## LiNbTeO6 (space group R3)
HSE06@PBE results
calculated Eg^dir: 4.156 eV

## cubic MnCoS (space group F-43m, no. 216)
BLYP results
magnetic moment: 1.33 Bohr magnetons per atom